Simulation summary

| Crystal | Symmetry | Case | Theory | Remark | Electron effective mass [m_e] |
|---|---|---|---|---|---|
| C2H2N2Se | Pnma | - | r2SCAN-L | - | 1.73 |
| CsNbI5Cl | P1 | lattice parameters set to RbNbI5Cl values | GGA-PBEsol | doubtful | 1.04 |